DFT results

C2 Ge1 Si1 (space group P4̄m2, No. 115) by LDA (remark: doubtful: it includes the strain energy of another functional's geometry) => enthalpy of mixing ΔH_mix from the F4̄3m end members SiC and GeC 7.057 meV atom⁻¹